the reaction SiH3N(C(CH3)(NCH3))(CH3)* → Me-amd* + SiH3* on Rh(111), Me-amd: N,N'-dimethylacetamidinate by optB88-vdW//rev-vdW-DF2 (remark: the same calculation in rev-vdW-DF2 missed its lab check; it probably has a faster way to split; only an estimate, as no saddle converged; a reactant or product has no intact minimum) => TS energy vs. gas-phase reactant -0.65 eV
loss of one H atom from adsorbed N₂H₄ to the Mo(110) surface, leaving NH₂NH* and H*, at a NH precoverage of 7.1 per nm², supercell area of 1.12 nm² by r²SCAN+rVV10//rev-vdW-DF2 (remark: the same calculation in rev-vdW-DF2 missed its lab check on clean surfaces' barriers; the layer has a lower arrangement that the search missed; the layer rearranges into a higher form than its reference, and a lower one may exist; the search may have missed a lower arrangement of the layer; any barrier to entering the layer is left out) => TS energy vs. gas-phase reactant -0.49 eV
reaction Ru(acac)2(CO)2* → Ru(acac)2(CO)* + CO* on Ru(0001) precovered with 5.0 H per nm², 1.59 nm² cell, acac: acetylacetonate by optB88-vdW//rev-vdW-DF2 (remark: the same calculation in rev-vdW-DF2 missed its lab check on clean surfaces' barriers; the search may have missed a lower arrangement of the layer; any barrier to entering the layer is left out) => TS energy vs. gas-phase reactant -2.58 eV